{"formula": "CsRu2Sb2", "sg": "I4/mmm", "xc": "the learned potential PET-MAD, at its own relaxed structure and not DFT's", "MLIP-relaxed volume [Å³/atom]": 28.03, "MLIP formation energy of the MLIP-relaxed structure [eV per atom]": -0.235, "E_hull (ML potential only, no DFT relaxation) [meV atom⁻¹]": 97}
{"formula": "LiRh4ZnP4", "sg": "P4/mmm", "xc": "a learned potential, which relaxed it where DFT didn't", "MLIP-relaxed volume [Å³/atom]": 14.47, "MLIP formation energy of the MLIP-relaxed structure [eV per atom]": -0.593, "E_hull (ML potential only, no DFT relaxation) [meV atom⁻¹]": 126}
{"formula": "Cs2Pd3AsSe3", "sg": "R3m", "xc": "the learned potential PET-MAD, at its own relaxed structure and not DFT's", "MLIP-relaxed volume [Å³/atom]": 31.62, "MLIP formation energy of the MLIP-relaxed structure [eV per atom]": -0.755, "E_hull (ML potential only, no DFT relaxation) [meV atom⁻¹]": 56}
{"formula": "Nb3Si2O8", "sg": "R3m", "xc": "the learned potential PET-MAD, at its own relaxed structure and not DFT's", "MLIP-relaxed volume [Å³/atom]": 11.02, "MLIP formation energy of the MLIP-relaxed structure [eV per atom]": -2.610, "E_hull (ML potential only, no DFT relaxation) [meV atom⁻¹]": 109}